{"formula": "Ti3MoC4", "sg": "No. 166", "xc": "DFT-r2SCAN", "unscreened plasma energy of free electrons [eV]": 3.97, "least unscreened plasma energy over polarisations [eV]": 3.85, "lowest plasmon [eV]": 12.31, "sunlight absorbed by an opaque piece [%]": 47, "daylight through a 10 nm film [%]": 29, "width of hyperbolic range [eV]": 0.00}
{"formula": "Nb3PoBr7", "sg": "No. 156", "xc": "r2SCAN+rVV10 shifted to the HSE06 gap", "calculated onset above band gap [eV]": 0.00, "onset of direct absorption at 10 per μm [eV]": 1.78, "direct absorption at 589 nm [per μm]": 0.0098, "efficiency of an ideal solar cell 0.5 μm thick by direct absorption [%]": 29.7}
{"formula": "Sn3Te4", "sg": "R-3m", "xc": "r2SCAN+rVV10", "elastic constant (C11) [GPa]": 53.8, "elastic constant (C12) [GPa]": 30.1, "elastic constant (C13) [GPa]": 23.2, "elastic constant (C33) [GPa]": 38.0, "elastic constant (C44) [GPa]": 8.8, "elastic constant (C14) [GPa]": -2.1}
{"formula": "Mg2(Se2O5)(SeO3)", "sg": "No. 2", "xc": "DFT-r2SCAN", "hole mass (at 13° from [1−10]) [m_e]": 2.7, "hole mass (at 15° from [101]) [m_e]": 16, "hole mass (at 26° from [10−1]) [m_e]": 20}
{"formula": "Y2AgAu3", "sg": "No. 164", "xc": "DFT-r2SCAN", "colour CIELAB (L*)": 79, "colour CIELAB (a*)": -2, "colour CIELAB (b*)": 12, "colour CIELAB (C*)": 12}
{"formula": "LiMnO(AsO4)", "sg": "No. 2", "xc": "r2SCAN+U", "field gradient Vzz (Li) [×10²¹ V/m²]": -0.181, "field gradient's asymmetry (Li)": 0.72, "quadrupole coupling size (Li) [MHz]": 0.175, "highest NQR line (Li) [MHz]": 0.095, "field gradient Vzz (As) [×10²¹ V/m²]": -2.98, "field gradient's asymmetry (As)": 0.78}
{"formula": "Sr3Sc2O5Se", "sg": "No. 123", "xc": "DFT-r2SCAN", "shear modulus [GPa]": 42.9, "Young's modulus [GPa]": 111, "Poisson ratio": 0.30, "density [g/cm³]": 4.65, "hydrostatic bulk modulus [GPa]": 85.9, "universal anisotropy index": 1.0}
{"formula": "Ba2AlS4", "sg": "P-1", "xc": "DFT-HSE06", "calculated least direct gap [eV]": 2.89, "calculated band gap with spin-orbit coupling [eV]": 2.89}
{"formula": "Sc5Ge3S", "sg": "No. 193", "xc": "DFT-r2SCAN", "shear modulus [GPa]": 69.0, "Young's modulus [GPa]": 166, "Poisson ratio": 0.21, "density [g/cm³]": 4.58, "hydrostatic bulk modulus [GPa]": 92.4, "universal anisotropy index": 0.20}
{"formula": "Ca2Ni4GeSi", "sg": "P-3m1", "xc": "DFT-r2SCAN", "unscreened plasma energy of free electrons [eV]": 5.46, "least unscreened plasma energy over polarisations [eV]": 2.59, "lowest plasmon [eV]": 13.35, "plasmonic quality −ε1/ε2 at 633 nm": 0.24, "sunlight absorbed by an opaque piece [%]": 41, "daylight through a 10 nm film [%]": 40}
{"formula": "Sr2FeSbO6", "sg": "No. 87", "case": "121Sb Mössbauer spectroscopy", "xc": "DFT-r2SCAN", "isomer shift against InSb (Sb) [mm/s]": 8.14, "quadrupole coupling (Sb) [mm/s]": -0.36, "field gradient Vzz (Sb) [×10²¹ V/m²]": 0.82, "field gradient's asymmetry (Sb)": 0.00}
{"formula": "Sc2Pd8P", "sg": "No. 71", "xc": "DFT-r2SCAN", "mean Bader charge (Sc) [e]": 1.66, "mean Bader charge (Pd) [e]": -0.43, "mean Bader charge (P) [e]": 0.09}
{"formula": "Zr2W2C3", "sg": "No. 12", "xc": "DFT-r2SCAN", "volume [Å³ per atom]": 13.1}
{"formula": "Ti2SnC", "sg": "No. 166", "xc": "DFT-r2SCAN", "calculated band gap with spin-orbit coupling [eV]": 0.00}
{"formula": "C14H17NO", "sg": "No. 2", "xc": "r2SCAN+rVV10", "electron mass (at 13° from a) [m_e]": 4.7, "electron mass (at 8° from [1−1−1]) [m_e]": 6.7, "electron mass (at 9° from [01−1]) [m_e]": 13}
{"formula": "FeTiF6", "sg": "No. 71", "xc": "r2SCAN+U", "mean Bader basin volume (Fe) [Å³]": 9.5, "mean Bader basin volume (Ti) [Å³]": 6.5, "mean Bader basin volume (F) [Å³]": 15.6}
{"formula": "Rb3Na2HgF9", "sg": "P-3m1", "xc": "DFT-r2SCAN", "magnetisation [T]": 0.092, "spin polarisation at Fermi level [%]": -99}
{"formula": "ZrS2", "sg": "No. 194", "xc": "r2SCAN+rVV10", "mean Bader charge (Zr) [e]": 2.19, "mean Bader charge (S) [e]": -1.10}
{"formula": "SrAgGa6", "sg": "No. 123", "xc": "DFT-r2SCAN", "interband ε2 (3 eV)": 19, "interband ε2 (5 eV)": 4.8}
{"formula": "Ca3YIn2", "sg": "No. 26", "xc": "DFT-r2SCAN", "states at the Fermi level [per eV per atom]": 0.75}
{"formula": "ZrV2Al4", "sg": "No. 139", "xc": "DFT-r2SCAN", "bulk modulus [GPa]": 122}
{"formula": "LaSc2Ag2", "sg": "No. 127", "xc": "DFT-r2SCAN", "mean Bader basin volume (La) [Å³]": 26.5, "mean Bader basin volume (Sc) [Å³]": 13.3, "mean Bader basin volume (Ag) [Å³]": 30.3}
{"formula": "C12H20AuF6N4Sb", "sg": "No. 2", "xc": "r2SCAN+rVV10", "field gradient Vzz (Sb) [×10²¹ V/m²]": -1.75, "field gradient's asymmetry (Sb)": 0.18, "quadrupole coupling size (Sb) [MHz]": 23.0, "highest NQR line (Sb) [MHz]": 6.86}
{"formula": "RbKRhF6", "sg": "No. 156", "xc": "DFT-r2SCAN", "Neel temperature [K]": 3.9, "mean field temperature [K]": 9.0, "Curie Weiss temperature [K]": -7.0, "magnon bandwidth [meV]": 4.9, "fastest magnon speed [km/s]": 2.9, "slowest magnon speed [km/s]": 0.92}